Within DFT-HSE06, Ba2NiPtS6 (space group Fm-3m) (remark: doubtful: it includes the strain energy of another functional's geometry) is found to have a formation enthalpy of -0.76 eV atom⁻¹.
Ba2Mg4GaSn3 (space group P-4m2) was studied in DFT-PBEsol, where its formation enthalpy equals -0.49 eV atom⁻¹.
Within r²SCAN+D3(BJ)-ATM, BaSbTe2F (space group P21/c) is found to have a formation enthalpy of -1.74 eV atom⁻¹.
Ag3OPTe3 (space group Cm) was studied in mBEEF (remark: doubtful: it includes the strain energy of another functional's geometry), where its formation enthalpy equals -0.36 eV atom⁻¹.
Within r²SCAN-L, GeSnS2Se2 (space group Cm) (remark: doubtful: it includes the strain energy of another functional's geometry) is found to have a formation enthalpy of -0.29 eV atom⁻¹.
Ge3Nb2Ti2 (space group R-3m) was studied in MACE-MPA-0 (machine-learned potential) (remark: doubtful: it relaxed to a cell whose proportions differ from the given one's by over 8%), where its formation enthalpy equals -0.23 eV atom⁻¹.
Within SevenNet-0 (machine-learned potential), LuNdO2 (space group R-3m) is found to have a formation enthalpy of -2.92 eV atom⁻¹.
Within TPSS, Cu2BaNb2O7 (space group I4/mmm) (remark: doubtful: it includes the strain energy of another functional's geometry) is found to have a formation enthalpy of -2.00 eV atom⁻¹.
Within DFT-PBEsol, Ag4Hg2SSeSi2Te6 (space group P1) is found to have a formation enthalpy of -0.11 eV atom⁻¹.
Within DFT-HSE06, NbTiV4 (space group F-43m) is found to have a formation enthalpy of 0.02 eV atom⁻¹.
Within DFT-PBEsol, Cr4SiV3 (space group Pmmm) is found to have a formation enthalpy of -0.18 eV atom⁻¹.
Within DFT-r2SCAN, Al3Fe2RhZr3 (space group P-62m) is found to have a formation enthalpy of -0.46 eV atom⁻¹.
Within DFT-r2SCAN, NbBSe (space group R-3m) (remark: doubtful: it includes the strain energy of another functional's geometry) is found to have a formation enthalpy of -0.91 eV atom⁻¹.
Within vdW-DF3-opt2, Sc2Se3 (space group Pnma) is found to have a formation enthalpy of -1.68 eV atom⁻¹.
Within rev-vdW-DF2, S5Se3Ta4 (space group Cm) (Cm order with 58% unlike pairs) (remark: doubtful: it includes the strain energy of another functional's geometry) is found to have a formation enthalpy of -1.10 eV atom⁻¹.
Within DFT-HSE06, RuPtPdCu (space group F-43m) (remark: doubtful: it includes the strain energy of another functional's geometry) is found to have a formation enthalpy of 0.04 eV atom⁻¹.